Computed values

Nb3Ru (010) surface (Immm, no. 71), 9.0-Å-thick slab by DFT-HSE06 -> density of states within about 0.2 eV of the Fermi level 0.648 states/eV per atom
AgAl2Au2Ca (11-20) surface (P-3m1, no. 164), 8.9-Å-thick slab by rMS-RPBEl (remark: doubtful: it includes the strain energy of another functional's geometry) -> surface energy 0.99 J/m2
Ag4S3Se2Te (C2/m, no. 12) by PET-OMat-S (machine-learned potential) -> shear modulus (Hill average) 19.11 GPa, Young's modulus (Hill average) 52.29 GPa, highest zone-centre vibration of the computed cell 223.3 cm⁻¹, Poisson's ratio (Hill average) 0.368, longitudinal speed of sound in a polycrystal 3.747 km/s, transverse speed of sound in a polycrystal 1.712 km/s
AgF6Na2Tl (R3, no. 146), tin-for-thallium substitution (Sn_Tl), substituted fraction x = 1/4 by DFT-HSE06 (remark: doubtful) -> computed widest gap near the Fermi level 2.117 eV
Ge7Si4Sn (Pm, no. 6), neutral silicon on the germanium site (Si_Ge) (site 1 of 7), 24 atoms/cell by DFT-r2SCAN -> mean outward shift of the defect site's first shell of neighbours -0.032 Å, largest shift of a host atom 0.039 Å
LuMoO6Ra2 (I4/mmm, no. 139) by DFT-r2SCAN -> density of states within about 0.4 eV of the Fermi level 0.424 states/eV per atom
BaNOY (100) surface (Pca2_1, no. 29), 7.1-Å-thick slab by HISS -> computed smallest direct gap 2.104 eV
Ta3Nb2W5 (P2/m) by optPBE-vdW (remark: doubtful) -> density of states within about 0.2 eV of the Fermi level 0.661 states/eV per atom
MoNaO2 (P-1, no. 2) by PBEsol+DMFT -> largest lasting moment of a d shell in the paramagnet 0.067 μB, largest instantaneous moment of a d shell 1.592 μB
Ag5InF8 (I-4), neutral F interstitial, 28-atom cell, from the pure elements by DFT (LDA) (remark: doubtful: it includes the strain energy of another functional's geometry) -> formation energy -1.41 eV
HfRhAs, (10-10) film, about 11 Å thick (on the ordered crystal's own axes), with Ti for the outermost Hf by DFT-PBEsol -> density of states within about 0.2 eV of the Fermi level 0.698 states/eV per atom
C4MoSi3 (010) surface (Cm, no. 8), 7.7-Å-thick slab by MS-PBEl (remark: doubtful: it includes the strain energy of another functional's geometry) -> surface energy 2.09 J/m2